Computed values

a free-standing (001) slab of monoclinic (P21/c) HfO$_2$ with 6 cation layers (bare surfaces) was studied in r2SCAN+rVV10 (remark: not checked against measurements), where its mean bond length in cation layer 1 (counted from the surface, mean of both faces) equals 2.054 Å, its mean bond length in cation layer 2 (counted from the surface, mean of both faces) equals 2.114 Å and its mean bond length in cation layer 3 (counted from the surface, mean of both faces) equals 2.121 Å.